Simulation summary

We ran r2SCAN on an O atom (bonded to 4 In; 1.68 Å from the defect) at interstitial H (charge -1; as a hydroxyl; nearest metals In at 2.7 Å, In at 2.7 Å, In at 2.7 Å, In at 2.8 Å and In at 2.9 Å) in amorphous In-Ga oxide (In:Ga = 3:1) (remark: not checked against measurements; a learned potential made the glass; it may ionize in a larger cell; metals trap two of the electrons, and in HSE06 such forms are almost never as stable as charge +1; without the cell's charged background, about 0.2 eV higher per unit of positive charge; with the core hole its sign may differ) and found that its initial-state chemical shift of the O 1s binding energy from its mean in the defect-free film is 0.06 eV and its initial-state O 1s core-level binding energy shift relative to the same atom in the defect-free structure is 0.15 eV.
When an O atom (bonded to 1 In and 3 Zn; 3.99 Å from the defect) at an O vacancy holding two H (charge +2; as one H on metal and a hydroxyl; the missing O was bonded to 3 Zn; nearest metals Zn at 1.8 Å, Zn at 2.2 Å, Zn at 2.5 Å, Zn at 3.2 Å and In at 3.7 Å) in a-InGaZnO4 model prepared by cooling at 270 K/ps is calculated with r2SCAN (remark: not checked against measurements; a learned potential made the glass; without the cell's charged background, about 0.2 eV higher per unit of positive charge; with the core hole its sign may differ), the initial-state chemical shift of the O 1s binding energy from its mean in the defect-free film is 0.06 eV and the initial-state O 1s core-level binding energy shift relative to the same atom in the defect-free structure is 0.37 eV.